Calculated properties

With harmonic transition-state theory on rev-vdW-DF2, we obtain for the reaction Co(tmeda)Cl2* → Co(CH3N(CH3)CH2CHN(CH3)CH3)Cl2* + H* on Al/Co-terminated CoAl(110) (tmeda: tetramethylethylenediamine) (remark: this method missed its lab check on barriers) a log10 of the forward rate constant in s⁻¹ (200 °C) of -4.3, a log10 of the forward rate constant in s⁻¹ (300 °C) of -1.6, a log10 of the forward rate constant in s⁻¹ (400 °C) of 0.4, a log10 of the backward rate constant in s⁻¹ (300 °C, per site at unit coverages) of -8.2 and a log10 of the reaction probability per collision from the gas (300 °C) of -3.0. With rev-vdW-DF2, we obtain for adsorbed SiH3 on the Si termination of C49-TiSi2(021) (indexed with a < c < b) (remark: this method missed its lab check) a formation energy (against SiH4(g) and H2(g)) of -0.96 eV. Calculations on SiF adsorbed on Pt(111) (surface cell area 1.29 nm²) with rev-vdW-DF2 (remark: the surface itself rearranges) yield a work function (7.0 per nm²) of 6.29 eV and a mean Bader charge per adsorbate (7.0 per nm²) of 1.30 e. With r²SCAN+rVV10, we obtain for Cu_6 on 2D hexagonal BN (monolayer) (most stable cluster geometry obtained, surface reaction not included) (remark: this method missed its lab check) a binding energy per atom against isolated adatoms (positive if bound) of 1.72 eV, an energy to detach one atom as an isolated adatom of 2.55 eV, an energy per atom relative to the bulk metal of 1.84 eV, a binding energy per atom against free atoms (positive if bound) of 2.29 eV, an energy to split into adsorbed clusters of 4 and 2 atoms of 2.37 eV and an energy to split into adsorbed clusters of 3 and 3 atoms of 3.28 eV. Calculations on an isolated pair of neutral Rb and Rh atoms (lowest electronic state found, spin-unrestricted) with scalar-relativistic PBE0 (remark: unlike r2SCAN's) yield a net number of unpaired spins (0.4 Å apart) of 2. Calculations on gallium substituting for silicon in hafnon (hafnium(IV) silicate) (chemical potentials referenced to the elemental phases) with hybrid DFT (HSE06) (remark: not checked against measurements) yield a formation energy with Fermi level in mid gap of 3.73 eV, a most stable charge with Fermi level in mid gap of -1 e and a formation energy with Fermi level at valence band top (charge -1) of 7.33 eV. With RPBE//rev-vdW-DF2, we obtain for an adlayer of chd on Ru(0001) (1.59 nm² cell, chd: 1,3-cyclohexadiene) (remark: not checked against measurements) a mean adsorption energy per adsorbate (negative if bound) (0.6 per nm²) of -0.75 eV, a mean adsorption energy per adsorbate (negative if bound) (1.3 per nm²) of -0.60 eV, a mean adsorption energy per adsorbate (negative if bound) (1.9 per nm²) of -0.49 eV, a mean adsorption energy per adsorbate (negative if bound) (2.5 per nm²) of -0.34 eV and a mean adsorption energy per adsorbate (negative if bound) (4.4 per nm²) of 0.81 eV. Calculations on the pre-reactive complex for HfCl4 + cyclo-(OSiH2OSiH2OSiH2OSiH2) → Hf(OSiH2OSiH2OSiH2OSiH2Cl)Cl3 (gas phase) (singlet; second reactant: a molecular model of a siloxane ring of four Si; surface modeled: silica) with r²SCAN-D4//ωB97X-D3(BJ) (remark: not checked against measurements) yield an enthalpy at 298 K relative to the separated reactants of -39.6 kJ/mol. With transition-state theory on r²SCAN+rVV10, we obtain for the reaction Mo(cht)(CO)3 → C10H7MoO3* + H* (by C-H scission; Mo(cht)(CO)3 = tricarbonyl(cycloheptatriene)molybdenum) on Cu2O(100) with 5.6 bridging OH per nm² (a model of copper's native oxide) (1.43 nm² cell, gas at 10 Pa) (remark: this method missed its lab check on sticking probabilities; a by-product's leaving isn't counted; the product can fall back, so it assumes a further step that takes 1 s; with estimated vibrations) a log10 of the net rate per site in s⁻¹, ignoring competing reactions (150 °C) of -18.1, a log10 of the net rate per site in s⁻¹, ignoring competing reactions (250 °C) of -17.6, a log10 of the net rate per site in s⁻¹, ignoring competing reactions (350 °C) of -17.2 and a log10 of the net rate per site in s⁻¹, ignoring competing reactions (450 °C) of -17.0. With DFT-PBEsol, we obtain for orthorhombic Ni3Sb (structure optimized with r2SCAN, axes chosen so that b > c > a) a ballistic conductance per area (across the (001) plane) of 0.849 ×10¹⁵ S/m², a ballistic conductance per area (across the (100) plane) of 0.973 ×10¹⁵ S/m², a ballistic conductance per area (across the (010) plane) of 0.728 ×10¹⁵ S/m², a ballistic conductance per area (across the (110) plane) of 0.915 ×10¹⁵ S/m², a ballistic conductance per area (across the (101) plane) of 0.954 ×10¹⁵ S/m² and a ballistic conductance per area (across the (011) plane) of 0.785 ×10¹⁵ S/m². With r²SCAN+SOC + Boltzmann transport with a constant mean free path, we obtain for B2 YTl (r2SCAN-relaxed structure) (remark: the same calculation in r2SCAN missed its lab check) an ordinary weak-field Hall coefficient at 295 K (negative if electron-like) of -2.09 ×10⁻¹⁰ m³/C. With r²SCAN on r²SCAN+rVV10 geometries, we obtain for an F atom (bonded to Si; one of 2 alike) of intact adsorbed SiF4 on hydroxylated (-111) face of monoclinic-phase HfO2 bearing 2.3 terminal and 2.3 bridging OH groups per square nanometer (areal coverage of 0.76 per square nanometer) a Bader charge of F (ground state) of -0.84 e, a Bader charge of F (with the core hole, counting its charge) of 0.00 e, an adsorbate's gain of Bader electrons with the core hole (which overstates the charge transfer) of 0.16 and a range of the initial-state F 1s shifts over the like atoms (highest less lowest) of 0.33 eV.